Simulation summary

Task: estimate the HSE06 ΔSCF on r2SCAN geometries result for an O atom (neighbours Ga at 1.82 Å (which has 4 O), Zn at 1.98 Å (5 O), Zn at 2.03 Å (4 O), In at 2.24 Å (6 O); 2.3 Å from the defect) at an O vacancy (charge +2; the missing O was bonded to 2 Ga and 2 Zn; nearest metals Ga at 2.1 Å, Zn at 2.2 Å, Zn at 2.3 Å, Ga at 2.3 Å and In at 3.4 Å) in melt-quenched amorphous InGaZnO4 (quench rate 3 K/ps) (remark: not checked against measurements; a learned potential made the glass; without the cell's charged background, about 0.2 eV higher per unit of positive charge).
Answer: core-level O 1s binding-energy shift (relative to its element's mean in the defect-free film) 0.02 eV

Task: estimate the r2SCAN+rVV10 result for an N atom (bonded to H, C and N, and to Mo of the surface) of intact adsorbed benzotriazole on clean Mo(110) (θ = 0.89 nm⁻²).
Answer: bond length N-H 1.02 Å, bond length N-C 1.43 Å, bond length N-N 1.51 Å, bond length N-Mo (to the surface) 2.23 Å and height above the adsorbate-free surface's top heavy atom 2.1 Å

Q: What does transition-state theory on rev-vdW-DF2//r2SCAN+rVV10 give for the reaction O-H* + MoO2Cl2 → O-MoO2Cl* + HCl at a full inhibitor layer of dichlorodimethylsilane (bound by SiMe2Cl2 + H* → SiC2H6Cl* + HCl; 3.6 per nm²) on amorphous Al2O3 surface bearing 7.2 OH groups per nm² (10 Pa gas pressure, 1.11 nm² cell) (remark: not checked against measurements; one patch of a glass that a learned potential made; the slab has a lower form; with estimated vibrations)?
A: The log10 of the rate constant of the reaction from the adsorbed state in s⁻¹ (400 °C) is -7.2.

Q: What does r2SCAN on HSE06 geometries give for a C interstitial (C(i)) in zinc-blende Si0.5Ge0.5 (an ordered alloy, charge -1, spin 1/2, about Cs symmetry, nucleus: Si with 1 C at 1.78 Å and 3 Ge at 2.37 to 2.51 Å, 2.79 Å from the atom with the most spin)?
A: The net spin on the atom (in its Voronoi cell) is 0.013 electrons.

Q: What does ωB97M-V/SMD//B3LYP-D4 give for the aqueous cleavage of the W-O bond of WO2(OH)-OWO2OH (a cluster model of WO3) by H2SO4 (3 further explicit waters, etchant at 1 mol/L, its parts already together, a path on which the metal first binds the new group) (remark: this method missed its lab check; the change with temperature is unreliable; a lower path may exist; the metal has fewer neighbors than in many solids, so may react far more easily than its film; the metal may hold too few waters; ωB97M-V's barriers on metals are below measured ones; forms with a further bridge, which can be much lower, were left out)?
A: The Gibbs energy barrier at 80 °C (largest rise from the reactants or any minimum reached first) is 49.3 kJ/mol, the log10 of the Eyring rate per bond in s⁻¹ (80 °C, 1 mol/L of preassociated etchant) is 5.6, the Gibbs energy barrier at 160 °C (largest rise from the reactants or any minimum reached first) is 53.8 kJ/mol and the log10 of the Eyring rate per bond in s⁻¹ (160 °C, 1 mol/L of preassociated etchant) is 6.5.

Task: estimate the PBEsol (partly with r2SCAN force constants) + T-matrix and Boltzmann transport result for an O-for-P substitution (OP) in cubic aluminium phosphide (off-centre O configuration, q = -1, n_def = 1 × 10^20 cm^-3, phonon–electron scattering omitted) (remark: the same calculation in r2SCAN missed its lab check on dopants that give free carriers; the defect's scattering is probably a little low).
Answer: lattice thermal conductivity at 200 K 60.7 W/(m K), lattice thermal conductivity at 400 K 33.1 W/(m K) and lattice thermal conductivity at 600 K 23.3 W/(m K)

Q: What does HSE06 on r2SCAN+rVV10 geometries give for an unsupported 5-cation-layer ZrO2 (100) slab cleaved from the tetragonal P42/nmc phase (indexed with a = 3.6 Å, b = 3.6 Å, c = 5.2 Å, no adsorbates) (remark: not checked against measurements; the k-mesh can miss a band edge)?
A: The ionisation energy (mean of both faces) is 6.11 eV, the electron affinity (mean of both faces) is 1.50 eV and the theoretical band gap (counting any surface states) is 4.61 eV.

Task: estimate the r2SCAN molecular dynamics result for the recoil ejection of S from the surface of bare zinc-blende ZnS(110) (one trajectory with 7.819 eV imparted along the outward normal to S lying 0.01 Å below the uppermost atom and held to the surface by 3 S-Zn bonds, 1.22 nm² surface cell at 0 K).
Answer: kinetic energy of the S along the normal (at 105.14 fs) 0.40 eV

Q: What does r2SCAN + T-matrix and Boltzmann transport give for Sn on Si's site in 3C-SiC [F-43m] (neutral, 1e20 defects/cm³, 300 K, relaxation-time approximation) (remark: this method missed its lab check; may not be converged in the phonon mesh)?
A: The phonon frequency (below which 50% of the heat is carried) is 2.6 THz and the phonon mean free path (below which 50% of the heat is carried) is 750 nm.

Q: What does PBEsol (partly with r2SCAN force constants) + T-matrix and Boltzmann transport give for Zr on B's site in BN [F-43m] (charge +1, no free-carrier scattering) (remark: the same calculation in r2SCAN missed its lab check on dopants that give free carriers; the defect's scattering is probably a little low; from a small supercell, whose images affect the defect strongly)?
A: The lattice thermal conductivity at 300 K (1e17 defects/cm³) is 862 W/(m K), the lattice thermal conductivity at 300 K (1e18 defects/cm³) is 822 W/(m K), the lattice thermal conductivity at 300 K (1e19 defects/cm³) is 650 W/(m K), the lattice thermal conductivity at 300 K (1e20 defects/cm³) is 280 W/(m K) and the lattice thermal conductivity at 300 K (1e21 defects/cm³) is 66.4 W/(m K).

Q: What does a collision-limit estimate on ωB97M-V//PBE0-D3(BJ) give for the gas-phase reaction Zr(MeCp)2Me(OMe) → Zr(MeCp)2(OMe) + Me (remark: not checked against measurements)?
A: The log10 of an upper bound on the high-pressure rate constant in s⁻¹ (200 °C) is -9.2, the log10 of an upper bound on the high-pressure rate constant in s⁻¹ (300 °C) is -4.4 and the log10 of an upper bound on the high-pressure rate constant in s⁻¹ (400 °C) is -1.0.

Q: What does PBEsol + Kubo-Greenwood give for C atoms randomly occupying interstitial sites in nickel monoaluminide (NiAl) [Pm-3m, No. 221] (2.8 defects/100 lattice sites, MLIP-chosen starting site, stationary atoms, direction-averaged) (remark: not checked against measurements; the interstitials may not be on their most stable site; another site could change it twofold or more; many interstitials left their starting site)?
A: The residual resistivity is 37.9 μΩ cm and the residual resistivity per defect concentration is 13 μΩ cm per % of sites.

Task: estimate the ωB97M-V/SMD//B3LYP-D4 result for the second intermediate in the aqueous cleavage of the Si-Si bond of SiH2(OH)-Si(SiH3)(GeH3)2 (a cluster model of SiGe) by HF2⁻ (3 further explicit waters, etchant at 1 mol/L, associative path; at this point: with the bond broken and a new group on the center).
Answer: intrinsic atomic orbital charge on the central Si 1.44 e, intrinsic atomic orbital charge on the leaving Si -0.42 e and Si-F Wiberg bond order (new bond) 0.61

Task: estimate the PBEsol ΔSCF on r2SCAN+rVV10 geometries result for a Si atom (in C3H9O3Si; bonded to O and 2 C, and to O of the surface) of the adsorbed product of the step O-SiMe3* + O3 → O-SiMe2(OOOMe)* (earlier: SiMe3(NMe2) binds at O-H and loses NMe2 as HNMe2) on α-cristobalite SiO2(101) surface with 4.9 single silanol groups per nm² (θ = 0.61 nm⁻²) (remark: not checked against measurements; the product may have lower forms).
Answer: core-level Si 2p3/2 binding-energy shift (relative to Si bonded to N and 3 C in gaseous SiMe3(NMe2)) 1.51 eV

Task: estimate the ωB97M-V/C-PCM//B3LYP-D4 result for the oxidative attack of peracetic acid on the Ge–Sn bond of GeF3–SnH3 (a cluster mimicking GeSn) in aqueous medium (3 extra explicit H2O, [etchant] = 1 M, multistep oxidation pathway) (remark: this method missed its lab check; no saddle was found, so a constrained structure stands in for it).
Answer: Gibbs energy of the first transition state relative to the separated reactants (Sn-O forms, 25 °C) 37.9 kJ/mol

Task: estimate the PW6B95-D3(BJ)//ωB97X-D3(BJ) result for the WBr4 + CH3Br abstraction channel of the gas-phase WBr5 + CH3 reaction (remark: the same calculation in ωB97M-V missed its lab check on transition metals' reaction enthalpies; strong spin-orbit coupling is left out).
Answer: reaction enthalpy at 298 K -108.4 kJ/mol